m-HfO2, Nb-Ca pair (Nb_Hf–Ca_Hf), charge 0, spin 1/2, about C1 symmetry, nucleus: Nb with 7 O at 1.86 to 2.32 Å, part of the defect, 3.73 Å from the atom with the most spin by PBEsol on HSE06 geometries (remark: transition-metal guests' couplings missed their lab check; this charge is never the stable one) => A_iso(⁹³Nb) -2.87 MHz, axial part (A∥ − A_iso)/2 of the niobium-93 hyperfine tensor -0.28 MHz